DFT results

According to r²SCAN+rVV10, orthorhombic CoTaTe5 (space group Cmcm, orthorhombic) has a lattice constant a of 3.635 Å, a lattice constant b of 13.13 Å, a lattice constant c of 15.28 Å, a density of 7.998 g/cm³, a mean distance to the nearest neighbour of 2.600 Å and a mean spacing of the layers of 6.565 Å.